With r²SCAN+rVV10, we obtain for (0001)-oriented wurtzite-type AlN between N-terminated MoN(0001) electrodes at zero bias (8-cation-layer film, MoN (NiAs structure) strained to the film lattice, abrupt monodomain model, polarization pointing from the first layer to the last) (remark: not checked against measurements; an electrode reconstructed) a layer-averaged cation Bader charge (cation layer 7) of 2.40 e and a layer-averaged cation Bader charge (cation layer 8) of 2.41 e.
Calculations on a shorted capacitor of wurtzite AlN (0001) between Cu(001) electrodes (8 cation planes thick, fcc Cu strained to fit the film, abrupt single-domain model, planes counted from the interface that the polarization points away from) with r²SCAN+rVV10 (remark: not checked against measurements; the electrode is strained by up to 6.4%) yield a layer-averaged cation Bader charge (cation layer 7) of 2.41 e and a layer-averaged cation Bader charge (cation layer 8) of 2.20 e.